{"compound": "volume diffusion of argon in ruthenium", "method": "RPBE", "remark": "the same calculation in r2SCAN missed its lab check", "substitutional argon energy relative to the most stable argon state there [eV]": 0.00, "energy of the Ar–vacancy complex on Ru sites above the most stable Ar configuration there [eV]": 0.64}